HSE06 ΔSCF run on nitrided SiO2 on Si(001), O atom (bonded to 2 Si at 1.64 Å with an angle of 133°; 2.9 Å from the defect's centre; 0.2 Å into the amorphous SiO2 from the interface) at a regular Si-Si bond with added F (charge +1; 1.2 Å into the Si from the interface) in a stack (remark: atoms' shifts narrowly missed their lab check; one small model of the interface) finished: ΔBE(O 1s) vs. the interior mean of defect-free amorphous SiO2 = 0.05 eV
LAK ΔSCF on r2SCAN geometries run on amorphous oxide with a metal composition of In:Ga:Zn = 10:1:1, O atom (neighbours Ga at 1.90 Å (which has 4 O), In at 2.09 Å (5 O), In at 2.29 Å (6 O), In at 2.29 Å (4 O); 2.69 Å from the defect) at an O vacancy (charge 0; the missing O was bonded to 3 In; nearest metals In at 2.0 Å, In at 2.1 Å, In at 2.3 Å, In at 2.9 Å and Zn at 3.2 Å) (remark: not checked against measurements; a learned potential made the glass; it may ionize in a larger cell) finished: O 1s BE shift vs. mean O BE of the defect-free film = 0.51 eV
PBEsol ΔSCF on r2SCAN geometries run on β-Ga2O3 (C2/m), As on O's site, charge -1, on the O site with 3 Ga at 1.84 to 1.94 Å, atom: O with 4 Ga at 1.83 to 2.18 Å, 3.0 Å from the defect (remark: such values missed their lab check) finished: oxygen 1s core-electron binding energy minus its value at the same site in the defect-free lattice = -0.77 eV, O 1s BE shift referenced to the mean over O sites in the pristine host = -0.66 eV
r2SCAN ΔSCF run on monoclinic HfO2(010) sandwiched between TiN(001) electrodes, O atom (bonded to 3 Hf at 2.01 to 2.25 Å; 2.8 Å from the defect's centre; 3.0 Å into the monoclinic HfO2(010) from the electrode's outer plane) at a Ti vacancy (in the electrode's outer plane) in a stack (remark: atoms' shifts narrowly missed their lab check; one small model of the interface; the stack has a lower, rebuilt form) finished: ΔE_B(O 1s) relative to the same atom in the defect-free system = -0.07 eV
PBEsol ΔSCF on HSE06 geometries run on Al2O3 on In3GaZn2O8 (both amorphous), O atom (bonded to 1 H at 0.98 Å, 1 Al at 1.97 Å and 1 In at 2.06 Å; bonded to the added H; 2.0 Å into the amorphous In3GaZn2O8 from the interface) at an O vacancy with added H (charge +3; 2.2 Å into the amorphous In3GaZn2O8 from the interface) in a stack (remark: atoms' shifts narrowly missed their lab check; one small model of the interface; includes a wider rearrangement of the stack; atoms move off their sites; the passivant doesn't stay bonded at the defect) finished: ΔBE(O 1s) vs. the interior mean of defect-free amorphous In3GaZn2O8 = 2.17 eV, O 1s binding energy shift due to initial-state effects, relative to the line averaged over the interior of the amorphous In3GaZn2O8 before the defect is introduced = 1.29 eV, screening contribution to the O 1s binding-energy shift with respect to the average inside the a-In3GaZn2O8 without the defect = 0.88 eV
HSE06 ΔSCF on r2SCAN geometries run on InGaZnO4 with an amorphous structure, O atom (neighbours Ga at 1.84 Å (which has 4 O), Zn at 1.91 Å (4 O), Zn at 1.91 Å (4 O); 3.47 Å from the defect) at an O vacancy holding one H (charge -1; as H on metal; the missing O was bonded to 2 Ga and 1 Zn; nearest metals In at 2.0 Å, In at 2.1 Å, In at 2.4 Å, Ga at 2.8 Å and Ga at 3.5 Å) (remark: not checked against measurements; a learned potential made the glass; it may ionize in a larger cell; metals trap two of the electrons, and in HSE06 such forms are almost never as stable as charge +1; without the cell's charged background, about 0.2 eV higher per unit of positive charge) finished: O 1s BE shift vs. mean O BE of the defect-free film = -0.53 eV
LAK ΔSCF on r2SCAN geometries run on a-InGaO (In:Ga = 3:1), O atom (neighbours In at 2.11 Å (which has 6 O), In at 2.12 Å (5 O), In at 2.25 Å (5 O), In at 2.26 Å (6 O)), defect-free, quenched sample 1 (remark: not checked against measurements; a learned potential made the glass) finished: O 1s BE shift vs. mean O BE of the defect-free film = 0.18 eV
r2SCAN ΔSCF run on amorphous oxide with a metal composition of In:Ga:Zn = 2:2:1, O atom (of a hydroxyl; neighbours Ga at 1.89 Å (which has 4 O), Zn at 2.15 Å (5 O); H at 0.967 Å; 0.97 Å from the defect) at interstitial H (charge +1; as a hydroxyl; nearest metals Ga at 2.3 Å, Zn at 2.6 Å, Ga at 2.9 Å, In at 3.1 Å and Ga at 3.2 Å) (remark: a learned potential made the glass; includes a lasting rearrangement of the glass; without the cell's charged background, about 0.2 eV higher per unit of positive charge) finished: O 1s BE shift vs. mean O BE of the defect-free film = 1.72 eV
HSE06 ΔSCF run on Al2O3 on SiO2 (both amorphous), O atom (bonded to 3 Al at 1.75 to 1.88 Å; 4.2 Å from the defect's centre; 5.3 Å into the amorphous Al2O3 from the interface) at interstitial H (charge +1; 5.1 Å into the amorphous Al2O3 from the interface) in a stack (remark: atoms' shifts narrowly missed their lab check; one small model of the interface; includes a wider rearrangement of the stack) finished: ΔBE(O 1s) vs. the interior mean of defect-free amorphous Al2O3 = 0.97 eV
r2SCAN ΔSCF on r2SCAN+rVV10 geometries run on hydroxylated (-111) surface of monoclinic HfO2 with 2.3 terminal and 2.3 bridging OH groups per nm², O atom (in F4HMoO; bonded to H and Mo, and to Hf of the surface) of the adsorbed product of the step O-MoF5* + H2O → O-MoF4(OH)* + HF (earlier: MoF6 binds at O-H and loses F as HF), coverage 0.76 per nm² (remark: not checked against measurements; the product may have lower forms) finished: O 1s binding energy shift relative to O bonded to 2 H in gas-phase H2O = -2.23 eV, initial-state term of ΔE_B(O 1s) relative to O attached to 2 H in H2O gas = 1.27 eV, final-state effect on the O 1s core-electron binding energy shift from O bonded to 2 H in gaseous H2O = -3.50 eV
PBEsol ΔSCF on HSE06 geometries run on HfO2/SiO2/Si(110), O atom (bonded to 2 Si at 1.62 Å with an angle of 126°; 2.5 Å from the defect's centre; 2.5 Å into the amorphous SiO2 from the Si/SiO2 interface at the channel's upper face) at an O vacancy (charge 0; 2.5 Å into the amorphous SiO2 from the Si/SiO2 interface at the channel's upper face) in a stack (remark: atoms' shifts narrowly missed their lab check; one small model of the interface) finished: ΔE_B(O 1s) relative to the same atom in the defect-free system = -0.30 eV, O 1s initial-state shift referenced to the same atom without the defect = -0.14 eV, ΔE_B^final(O 1s), screening term only, vs. the same atom without the defect = -0.16 eV
PBEsol ΔSCF on r2SCAN geometries run on silicon, O–Al complex (O_i–Al_Si), charge +1, atom: O with 1 Al at 1.79 Å and 2 Si at 1.81 Å, part of the defect (remark: such values missed their lab check; one k-point can split like atoms by about 0.3 eV) finished: O 1s BE shift referenced to the O_i defect with charge 0 = 1.44 eV
HSE06 ΔSCF on r2SCAN+rVV10 geometries run on silylated SiO2 (α-cristobalite, (101) face) with 2.4 –OSi(CH₃)₃ and 2.4 residual OH per nm², O atom (in CH2O2; bonded to C, and to Si of the surface; accepting an H bond from O) of reacted HCOOH (turned into C2H5O2 (with CH3 from the slab, on Si)), coverage 0.61 per nm² (remark: not checked against measurements; one of several forms of this termination; other products may be lower) finished: O 1s binding energy shift relative to O bonded to C in gas-phase HCOOH = -1.89 eV
r2SCAN ΔSCF on r2SCAN+rVV10 geometries run on bare W(110) slab, O atom (in MoO2; bonded to Mo, and to 3 W of the surface; one of 2 alike) of the adsorbed product of the step MoO2Cl* → MoO2* + Cl* (earlier: MoO2Cl2 dissociates at its bond to Cl), coverage 0.88 per nm² (remark: not checked against measurements; the product may have lower forms) finished: ΔBE(O 1s) vs. O bonded to Mo in MoO2Cl2(g) (adsorbate-free surface work function Φ added) = -2.61 eV, initial-state part of BE(O 1s) + Φ(adsorbate-free surface) − BE(1s of Mo-bonded O in MoO2Cl2 gas) = 0.19 eV, O 1s BE shift due to final-state effects, referenced to O bound to Mo in MoO2Cl2 vapor (WF of the adsorbate-free surface added to the BE) = -2.80 eV
HSE06 ΔSCF on r2SCAN geometries run on HfZrO4 (Pc), Sb on Hf's site, polar orthorhombic phase, Hf and Zr in alternate (001) planes, charge -1, atom: O with 2 Zr at 2.12 to 2.16 Å, 1 Hf at 2.20 Å and 1 Sb at 2.32 Å, 2.3 Å from the defect (remark: such values missed their lab check) finished: oxygen 1s core-electron binding energy minus its value at the same site in the defect-free lattice = -0.58 eV, O 1s BE shift referenced to the mean over O sites in the pristine host = -0.34 eV
PBEsol ΔSCF on HSE06 geometries run on monoclinic HfO2(001) film on an amorphous SiO2 substrate, O atom (bonded to 2 Hf at 2.03 to 2.07 Å and 1 La at 2.27 Å; bonded to the added La; 2.0 Å into the monoclinic HfO2 from the interface) at an O vacancy with 2 La in place of 2 Hf beside it (charge -2; 1.0 Å into the monoclinic HfO2 from the interface) in a stack (remark: atoms' shifts narrowly missed their lab check; one small model of the interface; includes a wider rearrangement of the stack) finished: ΔE_B(O 1s) relative to the same atom in the defect-free system = -0.62 eV, O 1s initial-state shift referenced to the same atom without the defect = -0.56 eV, ΔE_B^final(O 1s), screening term only, vs. the same atom without the defect = -0.06 eV
r2SCAN ΔSCF on r2SCAN+rVV10 geometries run on hydroxylated m-ZrO2(-111) at a bridging OH coverage of 4.5 nm⁻², O atom (in C5H7O2; bonded to C, and to 2 Zr of the surface) of reacted acetylacetone (enol) (split into C5H7O2 (on Zr) and H (on O)), coverage 0.75 per nm² (remark: not checked against measurements; other products may be lower) finished: O 1s core-level shift vs. C-bonded O in gaseous Hacac = -0.76 eV, initial-state part of the O 1s shift (relative to O bonded to C in gaseous Hacac) = 0.80 eV, final-state (screening) part of the O 1s shift (relative to O bonded to C in gaseous Hacac) = -1.56 eV
PBEsol ΔSCF on r2SCAN geometries run on cubic indium(III) oxide, interstitial F atom (F_i), charge -1, atom: O with 4 In at 2.09 to 2.32 Å and 1 F at 2.45 Å, 2.4 Å from the defect (remark: such values missed their lab check) finished: change in oxygen 1s binding energy from its perfect-crystal value = -0.64 eV
HSE06 ΔSCF on r2SCAN geometries run on amorphous In-Zn oxide (In:Zn = 2:1), hydroxyl's O at interstitial H (charge -1; with two electrons trapped on metals) (remark: a learned potential made the glass; without the cell's charged background, about 0.2 eV higher per unit of positive charge; most sites may ionize in a larger cell; some sites aren't minima in HSE06; most sites include a lasting rearrangement of the glass; most sites are probably less stable than at charge +1) finished: avg. ΔBE(O 1s) (8 sites, vs. mean O BE of the defect-free film) = 0.95 eV, lowest of 8 site-resolved oxygen 1s binding-energy shifts, with the oxygen mean in the defect-free film taken as zero = 0.52 eV, O 1s BE shift vs. the defect-free film's O mean (highest of 8 sites) = 1.34 eV
HSE06 ΔSCF run on Si4O5N2/Si(001), O atom (bonded to 2 Si at 1.61 to 1.63 Å with an angle of 126°; 3.3 Å from the defect's centre; 5.4 Å into the amorphous Si4O5N2 from the interface) at a Si dangling bond (backed by two N and one O) with added F (charge 0; 2.4 Å into the amorphous Si4O5N2 from the interface) in a stack (remark: atoms' shifts narrowly missed their lab check; one small model of the interface) finished: ΔBE(O 1s) vs. the interior mean of defect-free amorphous Si4O5N2 = -0.18 eV
LAK ΔSCF on r2SCAN geometries run on amorphous In-Ga-Zn oxide (In:Ga:Zn = 2:1:2), O atom (neighbours Ga at 1.86 Å (which has 5 O), Ga at 1.91 Å (5 O), In at 2.15 Å (5 O)), defect-free, quenched sample 1 (remark: not checked against measurements; a learned potential made the glass) finished: O 1s BE shift vs. mean O BE of the defect-free film = -0.34 eV
r2SCAN ΔSCF run on amorphous oxide with a metal composition of In:Ga:Zn = 1:3:6, O atom (neighbours Ga at 1.86 Å (which has 4 O), Zn at 1.92 Å (3 O), Zn at 2.13 Å (4 O), In at 2.29 Å (6 O); 2.5 Å from the defect) at an O vacancy (charge +2; the missing O was bonded to 1 Ga and 3 Zn; nearest metals Zn at 2.2 Å, Ga at 2.5 Å, Zn at 2.6 Å, Zn at 2.7 Å and Zn at 3.4 Å) (remark: not checked against measurements; a learned potential made the glass; without the cell's charged background, about 0.2 eV higher per unit of positive charge) finished: O 1s BE shift vs. mean O BE of the defect-free film = 0.86 eV
r2SCAN ΔSCF run on corundum (aluminum oxide), O–H complex (O_i–H_i), charge -1, atom: O with 1 H at 0.99 Å, 3 Al at 1.88 to 1.92 Å and 3 O at 2.08 to 2.32 Å, 1.0 Å from the defect (remark: such values missed their lab check) finished: change in oxygen 1s binding energy from its perfect-crystal value = -0.12 eV, O 1s initial-state CLS vs. defect-free bulk = -0.39 eV, final-state term of the O 1s CLS (referenced to the defect-free bulk) = 0.27 eV
LAK ΔSCF on r2SCAN geometries run on amorphous HfO2 between W(110) electrodes, O atom (bonded to 3 Hf at 2.04 to 2.27 Å; 3.5 Å into the amorphous HfO2 from the electrode's outer plane) in a stack (remark: atoms' shifts narrowly missed their lab check; one small model of the interface; the stack has a lower, rebuilt form; the shift's zero is unsure by a few tenths of an eV) finished: O 1s binding energy shift relative to the average in amorphous HfO2 at 3 to 5.5 Å from the metal = 0.17 eV